DFT results

Nb2Rh2B3 in Pca21 by DFT-r2SCAN → density 8.83 g/cm³, energy above competing phases 61 meV/atom, cohesive energy 6.67 eV/atom, states at Fermi level 0.36 per eV per atom
monoclinic TaSiN3 in P21/c by DFT-r2SCAN → density 7.09 g/cm³, energy above competing phases 47 meV/atom, cohesive energy 6.63 eV/atom
monoclinic Cr4SeS5 in C2 by r²SCAN+rVV10 → density 4.30 g/cm³, energy above competing phases 85 meV/atom, cohesive energy 4.24 eV/atom
orthorhombic Al2RhO5 in Pnnm by DFT-r2SCAN → density 4.16 g/cm³, energy above competing phases 125 meV/atom, cohesive energy 5.65 eV/atom
BiIrO3 in P21/c, no spin by r²SCAN+rVV10 → density 10.99 g/cm³, cohesive energy 4.75 eV/atom, states at Fermi level 0.337 per eV per atom
orthorhombic Cu3In2Sb4 in Pbca by r²SCAN+rVV10 → density 7.58 g/cm³, energy above competing phases 163 meV/atom, cohesive energy 3.13 eV/atom, states at Fermi level 0.42 per eV per atom
monoclinic zirconium trisulphide in P21/m by r²SCAN+rVV10 → density 3.72 g/cm³, cohesive energy 5.24 eV/atom; vs experiment: density 3.66 g/cm³ (monoclinic, 298 K)
CoAgAs in I4/mmm by r²SCAN+rVV10 → density 8.23 g/cm³, energy above competing phases 301 meV/atom, cohesive energy 3.59 eV/atom, states at Fermi level 0.33 per eV per atom
BaFeInO4 in Pc by r²SCAN+U → density 6.12 g/cm³
CuCd3Os4O13F in Cm by r²SCAN+U → density 8.84 g/cm³, energy above competing phases 38 meV/atom, states at Fermi level 0.22 per eV per atom
Mg2ZnO3 in Cmc21 by DFT-r2SCAN → density 3.80 g/cm³, energy above competing phases 73 meV/atom, cohesive energy 4.69 eV/atom
rhombohedral Zn3Sb2P4 in R-3m by r²SCAN+rVV10 → density 4.48 g/cm³, energy above competing phases 207 meV/atom, cohesive energy 2.78 eV/atom, states at Fermi level 0.22 per eV per atom
monoclinic Ca2Fe2As3P in Pm by DFT-r2SCAN → density 4.75 g/cm³, energy above competing phases 31 meV/atom, cohesive energy 3.96 eV/atom, states at Fermi level 0.05 per eV per atom
orthorhombic V5O6 in Fddd by DFT-r2SCAN → density 5.23 g/cm³, energy above competing phases 18 meV/atom, cohesive energy 6.12 eV/atom, states at Fermi level 0.27 per eV per atom
orthorhombic Ti5NiN in Cmc21 by DFT-r2SCAN → density 5.20 g/cm³, energy above competing phases 65 meV/atom, cohesive energy 5.39 eV/atom, states at Fermi level 0.94 per eV per atom
orthorhombic LiB2C5N in Imm2 by DFT-r2SCAN → density 2.01 g/cm³, energy above competing phases 65 meV/atom, cohesive energy 6.70 eV/atom